DFT-r2SCAN predicts that tetragonal AgCaTeF (P4/nmm, #129) has an ab-plane effective electron mass of 0.27 m_0 and an electron mass parallel to the c-axis of 0.33 m_0. DFT-r2SCAN gives trigonal PtFr2F6 (P-3m1, #164) an ab-plane effective electron mass of 5.8 m_0 and an electron mass parallel to the c-axis of 10 m_0. DFT-r2SCAN predicts that RbB3H8 (Cmcm) has an electron m* (∥ b) of 0.80 m_0, an a-axis electron effective mass of 1.1 m_0 and an electron mass parallel to the c-axis of 4.5 m_0. DFT-r2SCAN gives rhombohedral potassium hexafluoroaurate(V) (R-3m, #166) an ab-plane effective electron mass of 6.1 m_0 and an electron mass parallel to the c-axis of 2.1 m_0. r2SCAN+rVV10 gives trigonal C7H3N2NaO6 (P3121, #152) an ab-plane effective electron mass of 16 m_0 and an electron mass parallel to the c-axis of 4.8 m_0. r2SCAN+rVV10 gives monoclinic Cd2HgS3 (Cc, #9) an electron mass 16° off the ab-plane normal of 0.12 m_0, a m_e* at 16° from a of 0.12 m_0 and an electron m* (∥ b) of 0.12 m_0. DFT-r2SCAN gives monoclinic silver hexafluorogermanate (P21/c, #14) an electron effective mass at 16° from the normal to the bc plane of 0.53 m_0 and a conduction-band effective mass normal to that direction of 0.48 m_0. DFT-r2SCAN predicts that monoclinic BaK2S12O12 (P2/c, #13) has an electron mass parallel to the c-axis of 4.0 m_0. r2SCAN+rVV10 gives tetragonal AmAl2Te4 (P4/nbm, #125) an ab-plane effective electron mass of 0.28 m_0 and an electron mass parallel to the c-axis of 0.20 m_0. r2SCAN+U predicts that triclinic W2AlFeO8 (P-1, #2) has an effective mass m_n* for electrons 13° away from [11−1] of 18 m_0 and an effective mass m_n* for electrons 27° away from [1−11] of 25 m_0. DFT-r2SCAN predicts that monoclinic SrP3N6H (P21/c, #14) has an electron m* (∥ b) of 0.84 m_0, an electron effective mass at 7° from the normal to the bc plane of 0.97 m_0 and an electron mass 7° off the c-axis of 2.0 m_0. r2SCAN+rVV10 gives monoclinic BaSeHI (C2/m, #12) an electron mass 3° off the c-axis of 0.68 m_0, an electron m* (∥ b) of 0.87 m_0 and an electron effective mass at 3° from the normal to the bc plane of 1.6 m_0. r2SCAN+U gives tetragonal tripotassium hexafluoronickelate (I4/m, #87) an ab-plane effective electron mass of 11 m_0. DFT-r2SCAN predicts that BaMg2Ti2O7 (Imm2) has an a-axis electron effective mass of 0.92 m_0, an electron mass parallel to the c-axis of 11 m_0 and an electron m* (∥ b) of 19 m_0. r2SCAN+rVV10 predicts that monoclinic Dy4N2Te3 (P21/c, #14) has an effective mass m_n* for electrons 12° away from [10−1] of 1.3 m_0, an electron m* (∥ b) of 1.5 m_0 and an effective mass m_n* for electrons 24° away from [101] of 3.1 m_0. DFT-r2SCAN gives monoclinic Pb2LiB5O10 (P21/m, #11) an electron mass 11° off the ab-plane normal of 0.72 m_0, an electron m* (∥ b) of 0.73 m_0 and a m_e* at 11° from a of 0.78 m_0. r2SCAN+U predicts that orthorhombic AlFeZnO4 (Imma, #74) has an a-axis electron effective mass of 0.91 m_0 and an electron m* (∥ b) of 9.4 m_0. r2SCAN+rVV10 predicts that rhombohedral Ag3KRb2P2 (R-3m, #166) has an ab-plane effective electron mass of 0.27 m_0 and an electron mass parallel to the c-axis of 1.9 m_0. DFT-r2SCAN gives rhombohedral Np3CeLi4S8 (R-3m, #166) an ab-plane effective electron mass of 0.38 m_0 and an electron mass parallel to the c-axis of 0.61 m_0. DFT-r2SCAN predicts that triclinic YbPbBa2O6 (P-1, #2) has an effective electron mass at 17° to the b* axis of 1.6 m_0, an electron mass 28° off the c-axis of 1.6 m_0 and a m_e* at 17° from a of 2.7 m_0. r2SCAN+rVV10 gives C11H23FeN2SSi2 (P-1) an effective mass m_n* for electrons 4° away from [110] of 37 m_0. r2SCAN+rVV10 predicts that Li3At2Cl (Imm2) has an electron mass parallel to the c-axis of 0.31 m_0, an electron m* (∥ b) of 0.33 m_0 and an a-axis electron effective mass of 0.35 m_0. r2SCAN+rVV10 gives tetragonal NbKCs2Te4 (I-42m, #121) an ab-plane effective electron mass of 0.82 m_0 and an electron mass parallel to the c-axis of 1.1 m_0. r2SCAN+rVV10 predicts that monoclinic Ta2Cu3K3Se8 (C2/c, #15) has an electron m* (∥ b) of 2.7 m_0, an electron effective mass at 8° from the normal to the bc plane of 2.8 m_0 and an electron mass 8° off the c-axis of 11 m_0. DFT-r2SCAN gives trigonal Rb3NaSe2O6 (P-3m1, #164) an ab-plane effective electron mass of 1.5 m_0 and an electron mass parallel to the c-axis of 1.5 m_0. DFT-r2SCAN gives rhombohedral sodium yttrium sulfide (R-3m, #166) an ab-plane effective electron mass of 0.52 m_0 and an electron mass parallel to the c-axis of 0.74 m_0. r2SCAN+rVV10 gives triclinic C18H30O2 (P-1, #2) an effective mass m_n* for electrons 6° away from [1−11] of 2.0 m_0, an effective electron mass at 26° to the b* axis of 2.9 m_0 and an effective mass m_n* for electrons 17° away from [10−1] of 5.6 m_0. DFT-r2SCAN predicts that Ra3(AsO4)2 (R-3m) has an ab-plane effective electron mass of 0.37 m_0 and an electron mass parallel to the c-axis of 0.32 m_0. DFT-r2SCAN predicts that BaAg4S3 (Cmcm) has an a-axis electron effective mass of 0.19 m_0, an electron mass parallel to the c-axis of 0.23 m_0 and an electron m* (∥ b) of 0.70 m_0. DFT-r2SCAN gives orthorhombic CuCaRbF6 (Imma, #74) an electron m* (∥ b) of 1.7 m_0 and an electron mass parallel to the c-axis of 46 m_0. DFT-r2SCAN predicts that orthorhombic Ni3Tl2S4 (Fmmm, #69) has an a-axis electron effective mass of 0.40 m_0, an electron mass parallel to the c-axis of 0.71 m_0 and an electron m* (∥ b) of 1.2 m_0. r2SCAN+rVV10 gives C21H14O2S (P21) an electron m* (∥ b) of 6.6 m_0.